{"formula": "ZnNi2GeO5", "sg": "C2/c", "xc": "r2SCAN+U", "volume [Å³ per atom]": 10.1}
{"formula": "ZrOSe", "sg": "R-3m", "xc": "PET-MAD, harmonic, on a structure that the potential relaxed and DFT didn't", "lowest optical phonon at Γ (negative if imaginary) by a learned potential [cm⁻¹]": 87, "highest phonon at Γ without the LO shift by a learned potential [cm⁻¹]": 496, "lowest phonon among the waves that double the cell (negative if imaginary) by a learned potential [cm⁻¹]": 14, "most imaginary phonon (negative, or 0 if there is none) by a learned potential [cm⁻¹]": 0, "top of the phonon spectrum by a learned potential [cm⁻¹]": 541, "mean phonon frequency by a learned potential [cm⁻¹]": 250}
{"formula": "Th2BeSi", "sg": "Pmmm", "xc": "r²SCAN", "volume [Å³ per atom]": 22.9}
{"formula": "Fe11O16", "sg": "R-3m", "xc": "r2SCAN+U", "bulk modulus [GPa]": 145}
{"formula": "Ba3Sn4Ge2(10-13) surface", "sg": "P-3m1", "xc": "r²SCAN", "work function [eV]": 3.30}
{"formula": "MoAgSi2", "sg": "P4/nmm", "xc": "PET-MAD, harmonic, on a structure that the potential relaxed and DFT didn't", "lowest optical phonon at Γ (negative if imaginary) by a learned potential [cm⁻¹]": 9, "highest phonon at Γ without the LO shift by a learned potential [cm⁻¹]": 437, "lowest phonon among the waves that double the cell (negative if imaginary) by a learned potential [cm⁻¹]": -24, "most imaginary phonon (negative, or 0 if there is none) by a learned potential [cm⁻¹]": -24, "top of the phonon spectrum by a learned potential [cm⁻¹]": 444}
{"formula": "ordered RhAs0.8P0.2", "sg": "P21/c", "xc": "r2SCAN+rVV10", "formation energy [eV per atom]": -0.44}
{"formula": "Mn2Fe2AlB4(141) surface", "sg": "Immm", "xc": "r²SCAN", "surface energy [J/m²]": 2.31}
{"formula": "epsilon-FeSi(201) surface", "xc": "r²SCAN", "surface energy [J/m²]": 2.25}
{"formula": "MgSiO3", "sg": "Cmme", "xc": "a fit to the RPA's screening (on r2SCAN's bands)", "inverse range of the screening [Å⁻¹]": 1.34}
{"formula": "Cr3Rh5", "sg": "Amm2", "case": "j: 0.85, double counting: fixed, bands: r2scan, kelvin: 600", "xc": "r2SCAN+DMFT at 600 K with J = 0.85 eV and a fixed double counting", "magnetic ions' share of the states at the poorer edge of the gap by DMFT, taken as 0 if there is no gap or a wide band sets it [%]": 0.00}
{"formula": "CaNiO2", "sg": "R-3m", "xc": "r2SCAN+U", "net magnetic moment [μB per atom]": 0.00}
{"formula": "K3OsNb2O9", "sg": "P63/mmc", "xc": "r²SCAN", "net magnetic moment [μB per atom]": 0.00}
{"formula": "Mn6TeO12", "sg": "R-3", "case": "transition: Curie", "xc": "HSE06 fit to orders, Monte Carlo", "Curie temperature by the fit to orders in HSE06 [K]": 92}
{"formula": "Ba2GaSe3", "sg": "P21/m", "xc": "r²SCAN", "density [g/cm³]": 4.47, "energy above competing phases [meV/atom]": 18, "cohesive energy [eV/atom]": 4.22}
{"formula": "Hf3CdB4", "sg": "R-3m", "xc": "r²SCAN", "density [g/cm³]": 11.20, "energy above competing phases [meV/atom]": 13, "cohesive energy [eV/atom]": 6.43, "states at Fermi level [per eV per atom]": 0.32}
{"formula": "ZrNbSi2", "sg": "Pmmn", "xc": "r²SCAN", "computed band gap [eV]": 0.00}
{"formula": "ordered Mg0.5Hg0.5SiP2", "sg": "I-4", "xc": "r²SCAN", "shear modulus [GPa]": 41, "Young's modulus [GPa]": 106}
{"formula": "W4Sb2Se11", "sg": "P312", "xc": "HSE", "computed band gap [eV]": 0.84}
{"formula": "NiSi3", "sg": "Cmcm", "case": "no spin", "xc": "r²SCAN", "volume [Å³ per atom]": 15.7}
{"formula": "ordered K0.25Na0.5Li0.25Ge0.5Si0.5(010) surface", "sg": "Pnma", "xc": "r²SCAN", "surface energy [J/m²]": 0.36}
{"formula": "TcClF3", "sg": "P63/m", "xc": "r2SCAN+rVV10", "lead of parallel spins over the best other order [meV per magnetic atom]": -45}
{"formula": "CsBeVS3", "sg": "Cmcm", "xc": "HSE", "volume [Å³ per atom]": 22.2}
{"formula": "Ga2Sn2O5", "sg": "Pbcn", "xc": "r²SCAN", "net magnetic moment [μB per atom]": 0.00}
{"formula": "VSn2", "sg": "Fddd", "xc": "GGA-PBEsol", "bulk modulus [GPa]": 108}
{"formula": "Y2TaS5", "sg": "R-3m", "xc": "r2SCAN+rVV10", "volume [Å³ per atom]": 23.4}
{"formula": "Bi14Mo5O36", "sg": "C2", "xc": "r2SCAN+rVV10", "density [g/cm³]": 8.08, "energy above competing phases [meV/atom]": 6, "cohesive energy [eV/atom]": 4.77}
{"formula": "Bi2Se2S", "sg": "Pnma", "xc": "r2SCAN+rVV10", "shear modulus [GPa]": 13, "Young's modulus [GPa]": 34}
{"formula": "CrSn2O6", "sg": "P-421m", "xc": "r2SCAN+U+rVV10", "computed band gap [eV]": 0.00}
{"formula": "MnCu4C2S2", "sg": "P-1", "xc": "r2SCAN+rVV10", "largest atomic moment [μB]": 4.14, "magnetisation [T]": 0.00, "size of the spin polarisation at Fermi level [%]": 0.00, "lead of parallel spins over the best other order [meV per magnetic atom]": -160}
{"formula": "Mg3MnScN4", "sg": "P2/c", "xc": "r²SCAN", "volume [Å³ per atom]": 11.9}
{"formula": "TiIrP", "sg": "F-43m", "xc": "r²SCAN", "volume [Å³ per atom]": 16.0}